Calculated properties

Zn on Si's site near the interface of pseudomorphic Si0.75Ge0.25 on Si(001), 2.0 Å into the Si0.75Ge0.25 from interface 1, at a site bonded to 4 Si; hybrid DFT (HSE06) (remark: one site in one model; this method missed its lab check); (0/-1) charge transition level above the VBM of Si$_{0.75}$Ge$_{0.25}$: 0.05 eV; thermodynamic transition level (0/-1), energy below the conduction band edge of Si$_{0.75}$Ge$_{0.25}$: 0.86 eV; trap energy E$_T$ − E$_V$ for the 0/-1 transition, referenced to the Si valence band: 0.31 eV; CTL (0/-1) depth below the Si CBM: 0.81 eV; (-1/-2) charge transition level above the VBM of Si$_{0.75}$Ge$_{0.25}$: 0.40 eV; thermodynamic transition level (-1/-2), energy below the conduction band edge of Si$_{0.75}$Ge$_{0.25}$: 0.51 eV
a Si vacancy near the interface of SiO2 on Si0.75Ge0.25(110) strained to Si, 2.9 Å into the Si0.75Ge0.25 from interface 1, at a site bonded to 2 Ge + 2 Si; hybrid DFT (HSE06) (remark: one site in one model; one charge is only metastable; includes a wider rearrangement of the stack; its rebonding leaves an atom further out short of a bond; not converged with the cell's size; this method missed its lab check); (+1/0) charge transition level above the VBM of Si$_{0.75}$Ge$_{0.25}$: -0.21 eV; thermodynamic transition level (+1/0), energy below the conduction band edge of Si$_{0.75}$Ge$_{0.25}$: 1.10 eV; +1/0 trap level above the valence band edge of amorphous SiO$_2$: 3.61 eV; E$_{CBM}$(a-SiO$_2$) − ε(+1/0): 3.87 eV
near-interface O vacancy complexed with 2 H atoms for HfO$_2$/SiO$_2$ on Si$_{0.75}$Ge$_{0.25}$(001) strained to Si, in amorphous SiO$_2$, 1.3 Å from interface 1, where SiO$_2$ meets the top (001) surface of Si$_{0.75}$Ge$_{0.25}$; HISS (remark: one site in one model; one charge is only metastable; the same calculation in HSE06 missed its lab check); (+2/0) charge transition level above the VBM of Si$_{0.75}$Ge$_{0.25}$: -1.11 eV